DFT results

BaSr2CaSe4 in Cmmm was studied in r2SCAN, where its first-shell Sr bond distance (max.) equals 3.146 Å. SrInClBr<sub>2</sub> in P2<sub>1</sub>/m (-2.4% (001) biaxial strain) was studied in r2SCAN, where its first-shell Sr bond distance (max.) equals 3.134 Å and its lattice strain perpendicular to the (001) planes equals 2.504 %. Within HSE06, BaSrCdAs2 in Cmc21 (-2% biaxial strain in the (001) plane) is found to have a first-shell Sr bond distance (max.) of 3.623 Å and a lattice strain perpendicular to the (001) planes of 2.092 %. orthorhombic SrZrO<sub>3</sub> in Pnma was studied in r2SCAN, where its first-shell Sr bond distance (max.) equals 2.905 Å. SrAl4S7 in C2/c (-1% uniaxial strain along [010]) was studied in r2SCAN, where its first-shell Sr bond distance (max.) equals 3.376 Å and its average lateral strain equals 0.198 %.